Simulation summary

Crystal & Symmetry & Method & Result \\
\hline
Cu$_3$TaTe$_4$ & P$\bar{4}$3m, cubic & r2SCAN with spin-orbit coupling & band gap with spin-orbit coupling in r2SCAN 1.17 eV \\
Ti$_2$ZnAl & P4/mmm, tetragonal & r²SCAN & shear modulus 74 GPa; Young's modulus 182 GPa \\